When the gas-phase reaction NbCl5(AsH3) → NbCl5 + AsH3 is calculated with ωB97M-V//PBE0-D3(BJ) (remark: not checked against measurements), the free energy change ΔG for the reaction at 298 K, 1 bar is -1 kJ mol⁻¹, the free energy change ΔG for the reaction at 500 K, 1 bar is -31 kJ mol⁻¹ and the free energy change ΔG for the reaction at 700 K, 1 bar is -60 kJ mol⁻¹.
We ran ωB97M-V//PBE0-D3(BJ) on the gas-phase reaction Y(Me-amd)3 + H2O → Y(OH)(Me-amd)2 + HMe-amd (Me-amd: N,N'-dimethylacetamidinato) (remark: not checked against measurements) and found that its free energy change ΔG for the reaction at 298 K, 1 bar is 4 kJ mol⁻¹, its free energy change ΔG for the reaction at 500 K, 1 bar is -6 kJ mol⁻¹ and its free energy change ΔG for the reaction at 700 K, 1 bar is -18 kJ mol⁻¹.
When the gas-phase reaction GaH2(CF3) → GaH + CHF3 is calculated with ωB97M-V//PBE0-D3(BJ) (remark: not checked against measurements), the free energy change ΔG for the reaction at 298 K, 1 bar is -6 kJ mol⁻¹ and the free energy change ΔG for the reaction at 500 K, 1 bar is -32 kJ mol⁻¹.